Calculated properties

When Cs$_3$MnCl$_5$ [I4/mcm, tetragonal] is calculated with DFT-PBE, the calculated E$_g$ is 2.94 eV.